Computed values

According to r2SCAN meta-GGA, an additional indium atom in the amorphous LaAlO<sub>3</sub> matrix (charge state 0, averaged over the lowest-energy site in each cell) (remark: this method missed its lab check; a learned potential made the glass; charge or spin leaves the guest in some cells) has a first-neighbour distance of the In atom of 2.25 Å.